DFT results

At the r²SCAN with spin–orbit coupling level, CaLa2ThN4 (space group I4/mmm) shows a valence-band spin-splitting energy of 0.00 meV, a valence-band spin-splitting strength α_v of 0.00 eV Å, a spin splitting Δ_CB of 0.00 meV and a coefficient α of the linear-in-k spin splitting in the conduction band of 0.00 eV Å. According to r²SCAN shifted to the HSE06 gap with spin–orbit coupling, phosgenite (Pb2(CO3)Cl2) has a refractive index in the long-wavelength limit of 2.12, a high-frequency dielectric constant of 4.50, a n(589 nm) of 2.21, a long-wavelength birefringence of 0.007, a Δn(589 nm) of 0.001 and an Abbe number of 18. As measured, Pb2(CO3)Cl2 (P4/mbm) has a refractive index of 2.12 (phosgenite, at 589 nm, anisotropic crystal) and a size of the birefringence of 0.028 (phosgenite, at 589 nm).